Calculated properties

When an O vacancy with added N near the interface of amorphous SiO2 on amorphous InGaZnO4 (model 2) (2.3 Å into the amorphous InGaZnO4 from interface 1) is calculated with HISS (remark: one site in one model; the defect moves or rebonds away from this site; an unsure charge correction; a lower structure may be missing; not checked against measurements), the E_bind of N (isolated-atom reference, positive = stable against loss of the atom), EF at the amorphous InGaZnO4 VBM is 8.31 eV and the nitrogen binding energy (positive when bound, relative to the free atom) for a midgap Fermi level in amorphous InGaZnO4 is 2.98 eV. When a V_O–N pair near the orthorhombic HfO2(100)/amorphous SiO2 heterointerface (0.7 Å deep in the o-phase HfO2, relative to interface 1) is calculated with DFT-r2SCAN (remark: one site in one model; a lower state of another sort isn't counted; the defect moves or rebonds away from this site; includes a wider rearrangement of the stack; its depth differs with its charge; not checked against measurements), the binding energy (positive if bound) relative to a free N atom (Fermi level at the VBM of orthorhombic HfO2) is 5.40 eV.